Calculated properties

At the r2SCAN level, Cd2O4Pt [Pbam] shows an effective mass of electrons of 0.27 m_e.
According to r2SCAN, KNaRb2Se2 [P4mm] has an effective mass of electrons of 0.30 m_e.
According to r2SCAN+D3(BJ), BiInS3 [Cmc21] has an effective mass of electrons of 0.61 m_e.
According to PBEsol, K2MgHfTe4 [I-42m] has an effective mass of electrons of 1.11 m_e.
At the r2SCAN level, AlAuLiSc [F-43m] shows an effective mass of electrons of 0.77 m_e.
According to WC, C3Si2Ti [P3m1] (remark: doubtful) has an effective mass of electrons of 0.99 m_e.
At the PBEsol level, MgPb2Se6Sn3 [C2/m] (remark: doubtful) shows an effective mass of electrons of 0.15 m_e.
At the TASK level, CdPb4S5 [I4/m] shows an effective mass of electrons of 0.26 m_e.
At the r2SCAN-L level, Zn2CdSe2Te [Cmc21] shows an effective mass of electrons of 0.11 m_e.
According to PBEsol, Li2PbI4 [C2/m] has an effective mass of electrons of 0.35 m_e.
According to HSE06, Se2TeY2 [P-3m1] has an effective mass of electrons of 0.39 m_e.
According to PBEsol, Br6Ge2KTl [R3] has an effective mass of electrons of 0.23 m_e.
At the PBEsol level, Cd4ZnS4Se [R3m] shows an effective mass of electrons of 0.11 m_e.
At the MS0 level, Se3SnSr2 [P-3m1] shows an effective mass of electrons of 0.29 m_e.
At the rMS-RPBEl level, MgCd3SeTe3 [P3m1] shows an effective mass of electrons of 0.12 m_e.
At the r2SCAN level, HgBe4Se2Te3 [R3m] (remark: doubtful) shows an effective mass of electrons of 0.49 m_e.